Computed values

crystal, symmetry, method, result
MnCo5Zn2, I4/mmm, r²SCAN + SOC, orbital contribution to the Mn magnetic moment with spins oriented along the c axis 0.015 Bohr magnetons; orbital moment per Mn atom (M ∥ a) 0.014 Bohr magnetons
CoCuPd4, P4/mmm, r²SCAN + SOC, orbital contribution to the Cu magnetic moment with spins oriented along the c axis 0.001 Bohr magnetons; orbital moment per Cu atom (M ∥ a) 0.002 Bohr magnetons
Mn2NiPtSb2, R3m, r²SCAN + SOC, orbital contribution to the Pt magnetic moment with spins oriented along the c axis -0.006 Bohr magnetons; orbital moment per Pt atom (M ∥ a) 0.005 Bohr magnetons
barium monoferrite (BaFe2S4), I4/m, r²SCAN + SOC, orbital contribution to the Fe magnetic moment with spins oriented along the c axis 0.036 Bohr magnetons; orbital moment per Fe atom (M ∥ a) 0.033 Bohr magnetons
WFe2, P63/mmc, r²SCAN + SOC, orbital contribution to the W magnetic moment with spins oriented along the c axis -0.047 Bohr magnetons
Pd8Pt2Rh, C2/m, r²SCAN + SOC, Rh orbital moment for magnetization along [1 0 0.10] 0.116 Bohr magnetons; Pt orbital moment for magnetization along [1 0 0.10] 0.157 Bohr magnetons; Rh orbital moment for magnetization along [0.10 0 1] 0.129 Bohr magnetons; Pt orbital moment for magnetization along [0.10 0 1] 0.165 Bohr magnetons
GaNi14Sn, P4/mmm, r²SCAN + SOC, orbital contribution to the Sn magnetic moment with spins oriented along the c axis 0.002 Bohr magnetons; orbital moment per Sn atom (M ∥ a) 0.001 Bohr magnetons
CMn2Si2Zr2, C2/m, r²SCAN + SOC, Zr orbital moment for magnetization along [1 0 0.84] -0.002 Bohr magnetons; Mn orbital moment for magnetization along [1 0 0.84] 0.024 Bohr magnetons; Zr orbital moment for magnetization along [0.04 0 1] -0.002 Bohr magnetons; Mn orbital moment for magnetization along [0.04 0 1] 0.012 Bohr magnetons
Cu4FeNi3, C2/m, r²SCAN + SOC, Fe orbital moment for magnetization along the b axis 0.051 Bohr magnetons; Fe orbital moment for magnetization along [−0.42 0 1] 0.057 Bohr magnetons
Cr2Hf4In5, P2/m, r²SCAN + SOC, Cr orbital moment for magnetization along [1 0 0.20] -0.077 Bohr magnetons; Cr orbital moment for magnetization along [−0.21 0 1] -0.066 Bohr magnetons
Pd2Pt2Rh, R-3m, r²SCAN + SOC, orbital contribution to the Rh magnetic moment with spins oriented along the c axis 0.071 Bohr magnetons; orbital contribution to the Pd magnetic moment with spins oriented along the c axis 0.038 Bohr magnetons; orbital contribution to the Pt magnetic moment with spins oriented along the c axis 0.077 Bohr magnetons; orbital moment per Rh atom (M ∥ a) 0.034 Bohr magnetons; orbital moment per Pd atom (M ∥ a) 0.021 Bohr magnetons; orbital moment per Pt atom (M ∥ a) 0.107 Bohr magnetons
CoFe2NPt, P4/mmm, r²SCAN + SOC, orbital contribution to the Fe magnetic moment with spins oriented along the c axis 0.061 Bohr magnetons; orbital contribution to the Co magnetic moment with spins oriented along the c axis 0.045 Bohr magnetons; orbital moment per Fe atom (M ∥ a) 0.065 Bohr magnetons